Relaxed structures from a DFT study of Co (P63/mmc); in tension along [2-1-10]

They can include metastable forms, forms that only their symmetry keeps from distorting, and reference structures, such as a clean host or a free molecule. Many lattices were held, and may come from another functional.

The crystal (Co, net moment 3.1 μB), relaxed in PBEsol with its tensile strain held at 1% and its other strains free:
{"group": "Cmcm", "cell": {"a": 2.482, "b": 4.239, "c": 3.963}, "sites": [["Co", "4c", 0, 0.1683, 0.75]]}

The crystal (Co, net moment 3.2 μB), relaxed in PBEsol with its tensile strain held at 2.5% and its other strains free:
{"group": "Cmcm", "cell": {"a": 2.519, "b": 4.212, "c": 3.953}, "sites": [["Co", "4c", 0, 0.1709, 0.75]]}

The crystal (Co, net moment 3.2 μB), relaxed in PBEsol with its tensile strain held at 5% and its other strains free:
{"group": "Cmcm", "cell": {"a": 2.58, "b": 4.166, "c": 3.936}, "sites": [["Co", "4c", 0, 0.1757, 0.75]]}

The crystal (Co, net moment 3.2 μB), relaxed in PBEsol with its tensile strain held at 10% and its other strains free:
{"group": "Cmcm", "cell": {"a": 2.703, "b": 4.062, "c": 3.891}, "sites": [["Co", "4c", 0, 0.1883, 0.75]]}

The crystal (Co, net moment 3.2 μB), relaxed in PBEsol with its tensile strain held at 6.25% and its other strains free:
{"group": "Cmcm", "cell": {"a": 2.611, "b": 4.141, "c": 3.927}, "sites": [["Co", "4c", 0, 0.1783, 0.75]]}

The crystal (Co, net moment 3.2 μB), relaxed in PBEsol with its tensile strain held at 7.5% and its other strains free:
{"group": "Cmcm", "cell": {"a": 2.642, "b": 4.115, "c": 3.916}, "sites": [["Co", "4c", 0, 0.1814, 0.75]]}

The crystal (Co, net moment 3.2 μB), relaxed in PBEsol with its tensile strain held at 8.75% and its other strains free:
{"group": "Cmcm", "cell": {"a": 2.672, "b": 4.089, "c": 3.904}, "sites": [["Co", "4c", 0, 0.1847, 0.75]]}

The crystal (Co, net moment 3.2 μB), relaxed in PBEsol with its tensile strain held at 8.1% and its other strains free:
{"group": "Cmcm", "cell": {"a": 2.656, "b": 4.102, "c": 3.911}, "sites": [["Co", "4c", 0, 0.183, 0.75]]}

The crystal (Co, net moment 3.5 μB), relaxed in r2SCAN with its tensile strain held at 1% and its other strains free:
{"group": "Cmcm", "cell": {"a": 2.494, "b": 4.25, "c": 4.01}, "sites": [["Co", "4c", 0, 0.171, 0.75]]}

The crystal (Co, net moment 3.5 μB), relaxed in r2SCAN with its tensile strain held at 2.5% and its other strains free:
{"group": "Cmcm", "cell": {"a": 2.531, "b": 4.209, "c": 4.004}, "sites": [["Co", "4c", 0, 0.1777, 0.75]]}

The crystal (Co, net moment 3.5 μB), relaxed in r2SCAN with its tensile strain held at 1.75% and its other strains free:
{"group": "Cmcm", "cell": {"a": 2.513, "b": 4.229, "c": 4.007}, "sites": [["Co", "4c", 0, 0.1743, 0.75]]}

The crystal (Co, net moment 3.5 μB), relaxed in r2SCAN with its tensile strain held at 2.13% and its other strains free:
{"group": "Cmcm", "cell": {"a": 2.522, "b": 4.219, "c": 4.006}, "sites": [["Co", "4c", 0, 0.176, 0.75]]}

The crystal (Co, net moment 3.5 μB), relaxed in r2SCAN with its tensile strain held at 3.43% and its other strains free:
{"group": "Cmcm", "cell": {"a": 2.554, "b": 4.182, "c": 4.002}, "sites": [["Co", "4c", 0, 0.1834, 0.75]]}

The crystal (Co, net moment 3.5 μB), relaxed in r2SCAN with its tensile strain held at 3.12% and its other strains free:
{"group": "Cmcm", "cell": {"a": 2.546, "b": 4.191, "c": 4.003}, "sites": [["Co", "4c", 0, 0.1813, 0.25]]}

The crystal (Co, net moment 3.3 μB), relaxed in RPBE with its tensile strain held at 1% and its other strains free:
{"group": "Cmcm", "cell": {"a": 2.542, "b": 4.339, "c": 4.064}, "sites": [["Co", "4c", 0, 0.1685, 0.75]]}

The crystal (Co, net moment 3.3 μB), relaxed in RPBE with its tensile strain held at 2.5% and its other strains free:
{"group": "Cmcm", "cell": {"a": 2.579, "b": 4.311, "c": 4.055}, "sites": [["Co", "4c", 0, 0.1716, 0.75]]}

The crystal (Co, net moment 3.3 μB), relaxed in RPBE with its tensile strain held at 5% and its other strains free:
{"group": "Cmcm", "cell": {"a": 2.642, "b": 4.259, "c": 4.039}, "sites": [["Co", "4c", 0, 0.1774, 0.75]]}

The crystal (Co, net moment 3.3 μB), relaxed in RPBE with its tensile strain held at 7.5% and its other strains free:
{"group": "Cmcm", "cell": {"a": 2.705, "b": 4.204, "c": 4.017}, "sites": [["Co", "4c", 0, 0.1845, 0.75]]}

The crystal (Co, net moment 3.4 μB), relaxed in RPBE with its tensile strain held at 10% and its other strains free:
{"group": "Cmcm", "cell": {"a": 2.768, "b": 4.147, "c": 3.989}, "sites": [["Co", "4c", 0, 0.1938, 0.75]]}

The crystal (Co, net moment 3.3 μB), relaxed in RPBE with its tensile strain held at 6.25% and its other strains free:
{"group": "Cmcm", "cell": {"a": 2.674, "b": 4.232, "c": 4.028}, "sites": [["Co", "4c", 0, 0.1808, 0.75]]}

The crystal (Co, net moment 3.4 μB), relaxed in RPBE with its tensile strain held at 8.75% and its other strains free:
{"group": "Cmcm", "cell": {"a": 2.737, "b": 4.176, "c": 4.002}, "sites": [["Co", "4c", 0, 0.1888, 0.75]]}

The crystal (Co, net moment 3.4 μB), relaxed in RPBE with its tensile strain held at 8.12% and its other strains free:
{"group": "Cmcm", "cell": {"a": 2.721, "b": 4.19, "c": 4.009}, "sites": [["Co", "4c", 0, 0.1867, 0.75]]}

The crystal (Co, net moment 3.3 μB), relaxed in RPBE with its tensile strain held at 6.98% and its other strains free:
{"group": "Cmcm", "cell": {"a": 2.692, "b": 4.215, "c": 4.022}, "sites": [["Co", "4c", 0, 0.1831, 0.25]]}
